We ran DFT (PBEsol) on an Al2O3(11-20) slab (R3m, no. 160) (10.6 Å thick film) and found that its electron affinity is 3.38 eV. When Al2O3 (phase not stated) is measured, the electron affinity is 1.92 eV. We ran DFT (r2SCAN) on Si2CGe (Pmm2, no. 25) and found that its lattice constant a is 3.463 Å, its lattice constant b is 3.540 Å and its lattice constant c is 5.065 Å.